- gaseous ReOCl2⁺, triplet, cation of: dichlorooxorhenium: ωB97X-D3(BJ) (remark: a ground state's spin is unsure) interatomic distance d(Re-O) 1.637 Å, r(Re-Cl) (center to ligand) 2.171 Å, bond angle ∠(Cl–Re–Cl) 120 deg, θ(Cl–Re–O) 120 deg
- the gas-phase addition WOF4 + H2O → W(OH)2F4: CCSD(T)//ωB97X-D3(BJ) (ωB97X-V for some structures) (remark: not checked against measurements; its basis overbinds saddles with such heavy atoms, so the barrier is probably too low) activation enthalpy at 298 K relative to the separated reactants on the singlet surface 79.0 kJ mol⁻¹